tetragonal Ni5GaAl2 (I4/mmm) was studied in DFT (r2SCAN), where its electrons per atom (filled shells, Al 3p) equals 2.4 and its band centre from the Fermi level (filled shells, Al 3p) equals -4.58 eV.

Within DFT (r2SCAN), Mg2Pt3Al9 (Cmcm) is found to have an electrons per atom (filled shells, Pt 5d) of 9.0, a band centre from the Fermi level (filled shells, Pt 5d) of -4.95 eV, an electrons per atom (filled shells, Al 3p) of 2.4 and a band centre from the Fermi level (filled shells, Al 3p) of -4.31 eV.

La6Pt3Te (P21/m) was studied in DFT (r2SCAN), where its electrons per atom (filled shells, La 5d) equals 2.1, its band centre from the Fermi level (filled shells, La 5d) equals -2.19 eV, its electrons per atom (filled shells, La 4f) equals 0.2, its band centre from the Fermi level (filled shells, La 4f) equals -2.49 eV, its electrons per atom (filled shells, Pt 5d) equals 8.8 and its band centre from the Fermi level (filled shells, Pt 5d) equals -3.85 eV.

orthorhombic Pd2PtGa (Fmmm) was studied in DFT (r2SCAN), where its electrons per atom (filled shells, Ga 4p) equals 2.0 and its band centre from the Fermi level (filled shells, Ga 4p) equals -4.20 eV.

Within DFT (r2SCAN), orthorhombic La2Ni9In (Cmmm) is found to have an electrons per atom (filled shells, In 5s) of 1.2, a band centre from the Fermi level (filled shells, In 5s) of -6.64 eV, an electrons per atom (filled shells, In 5p) of 2.5 and a band centre from the Fermi level (filled shells, In 5p) of -3.29 eV.

orthorhombic CsTmCdTe3 (Cmcm) was studied in r2SCAN+rVV10, where its electrons per atom (filled shells, Cs 5p) equals 6.0, its band centre from the valence band top (filled shells, Cs 5p) equals -8.61 eV, its electrons per atom (filled shells, Tm 5d) equals 1.9, its electrons per atom (filled shells, Cd 4d) equals 10, its band centre from the valence band top (filled shells, Cd 4d) equals -8.59 eV and its electrons per atom (filled shells, Te 5s) equals 1.8.

CaPt3P (P4/nmm) was studied in DFT (r2SCAN), where its electrons per atom (filled shells, Pt 5d) equals 9.0, its band centre from the Fermi level (filled shells, Pt 5d) equals -3.58 eV, its electrons per atom (filled shells, P 3p) equals 3.7 and its band centre from the Fermi level (filled shells, P 3p) equals -5.50 eV.

Within DFT (r2SCAN), orthorhombic V12AlSn2Sb (Pmmm) is found to have an electrons per atom (filled shells, Sn 5p) of 3.2, a band centre from the Fermi level (filled shells, Sn 5p) of -3.37 eV, an electrons per atom (filled shells, Sb 5s) of 1.4, a band centre from the Fermi level (filled shells, Sb 5s) of -10.86 eV, an electrons per atom (filled shells, Sb 5p) of 3.7 and a band centre from the Fermi level (filled shells, Sb 5p) of -4.38 eV.